Calculated properties

* bare rutile TiO2(110), ordered monolayer of the carboxylic acid C12H25NO2 (R-COOH → RCOO* + H*, R = 11-aminoundecyl, H* on a surface anion): r²SCAN+rVV10 on rev-vdW-DF2 geometries (remark: not checked against measurements; sensitive to the slab's thickness; a small difference, which magnifies errors; at one density or more, protons moved, so the layer isn't quite the equation's product) grafting energy per additional molecule between grafting densities of 2.61 and 3.49 nm⁻² (negative = favourable) -2.6 eV